the gas-phase dissociative ionization e⁻ + Ru(EtCp) → Ru⁺ + EtCp + 2 e⁻ by r²SCAN-D4//ωB97X-D3(BJ) (remark: not checked against measurements; an atom's spin-orbit lowering may be too small) => thermodynamic threshold (T = 0 K) 10.60 eV
H-passivated AlN(0001), except at the reaction site, reaction H2(g) + C2H5* → H* + C2H6(g) (exchange with a surface group; the molecule's H atom bonds to the surface group's C atom, and the rest of the molecule stays on the surface) at a surface Al atom, θ_H = 0.75 ML, neighbouring Al site occupied by H, cell area 1.00 nm² by r²SCAN+rVV10 => ΔE_ZPE of adsorption, prior to reaction 0.11 eV, ΔE_ZPE of the overall reaction, from separated reactants to separated products 0.19 eV
a free-standing (011) film of 5 cation layers cut from antipolar orthorhombic (Pbca) ZrO2, indexed on a 10.1 × 5.3 × 5.1 Å cell, bare by r²SCAN+rVV10 (remark: not checked against measurements) => surface formation energy (mean of both faces) 1.94 J/m², excess energy over the monoclinic bulk crystal (space group P21/c) 911.0 meV per cation, energy of the uncleaved crystal above the bulk monoclinic phase (space group P21/c) 21.0 meV per cation, absolute difference in E_vac between the top and bottom surfaces 0.01 eV
non-crystalline InGaZnO4, O atom (bonded to 2 In and 1 Zn; 3.01 Å from the defect) at an O vacancy (charge +2; the missing O was bonded to 1 In, 1 Ga and 1 Zn; nearest metals In at 2.1 Å, Ga at 2.3 Å, Zn at 2.4 Å, In at 3.0 Å and In at 3.4 Å) by DFT-r2SCAN (remark: such values missed their lab check; a learned potential made the glass) => C_Q (e²qQ/h) of ¹⁷O 4.70 MHz, EFG asymmetry parameter η 0.58
cobalt–bismuth neutral-atom pair in isolation, ΔE = E_pair − ΣE_atom, lowest electronic state identified by scalar-relativistic LDA (remark: not checked against measurements) => energy relative to the separated atoms at R = 0.35 Å 7934.9 eV, energy relative to the separated atoms at R = 0.4 Å 5434.7 eV, energy relative to the separated atoms at R = 0.45 Å 3848.4 eV, energy relative to the separated atoms at R = 0.5 Å 2777.5 eV, energy relative to the separated atoms at R = 0.6 Å 1476.8 eV, energy relative to the separated atoms at R = 0.7 Å 824.6 eV
initially clean bixbyite In2O3(111) after adsorption of 6.8 HCl/nm², A = 1.78 nm² per surface cell by r²SCAN+rVV10 (remark: a rebuilt layer, which a real surface needn't reach; from a provisional projection) => mean ICOHP in the starting surface of the indium–oxygen back bonds that remain intact, surface In subsequently bonded to 1 added Cl -3.83 eV, mean ICOHP per intact In–O back bond in the modified surface, surface In carrying 1 added Cl -3.54 eV
amorphous Al2O3 surface at a coverage of 7.2 F atoms per nm², Cl atom (bonded to 2 Al of the surface) of reacted HfCl4 (split into Cl3Hf (on F and O) and Cl (on Al)), areal coverage of 0.90 per square nanometer by r²SCAN+rVV10 (remark: one small patch, and a learned potential made the glass; the surface is metastable, as it has a lower form; other products may be lower) => shortest adsorbate–surface Cl–Al distance 2.25 angstrom, longest adsorbate–surface Cl–Al bond 2.46 angstrom, z coordinate relative to the highest non-hydrogen atom of the slab without adsorbate -1.3 angstrom
aqueous reaction with reactants NH2OH and Ge(OH)3(OSiH3) and products Ge(OH)3(ONH2) and SiH3(OH), un-ionized molecules at 1 M in pure water, without explicit solvation by ωB97M-V/SMD//B3LYP-D4 (remark: checked against only a few measurements) => reaction free energy at 25 °C 14.2 kJ mol⁻¹, electronic reaction energy 15.8 kJ mol⁻¹
clean Mo(110) surface, MoCl5 adsorbed on a full inhibitor layer of acetylacetone (enol) (bound by Hacac → C5H7O2* + ½ H2; 3.3 per nm²), slab cell with a surface area of 1.54 nm² by optB88-vdW//r²SCAN+rVV10 (remark: not checked against measurements; the adsorbed precursor is ionized, so this holds only at about one per cell) => molecular adsorption energy (negative if bound) -1.70 eV
an extra Cl atom in amorphous WN, in one cell, at the most stable site, with nearby atoms W 2.43, W 2.58, N 2.79 Å away, without zero-point energy by RPBE on rescaled r²SCAN geometries (remark: not checked against measurements; a most stable site has a host atom moved to another place, and a lower one may have been missed; a learned potential made the glass) => lowest site solution energy per atom referenced to gaseous Cl2 -0.23 eV
TiO2 (rutile phase, 8-f.u. supercell, 1 Ti replaced with Si), fully strained epitaxial (101) film on MoO2, P1 phase, ideal rutile axes, monodomain, T = 0 K, fixed strain by DFT-PBEsol (remark: the same calculation in r2SCAN+rVV10 missed its lab check; the cell is polar, so this may be a frozen ferroelectric's response; r2SCAN+rVV10 missed a lab check of how strain shifts anatase's soft mode; undoped rutile TiO2 comes out much too soft) => change in out-of-plane polarization from 0 to 1 MV/cm, for the softer sign of the field 5.30 μC/cm2, dielectric energy storage density under 1 MV/cm perpendicular to the film for the softer field sign 2.64 J/cm³
gas-phase ion-pair formation e⁻ + SnH(NMe2) → SnH⁺ + NMe2⁻ + e⁻ by ωB97M-V//ωB97X-D3(BJ) (remark: not checked against measurements) => thermodynamic threshold (T = 0 K) 9.45 eV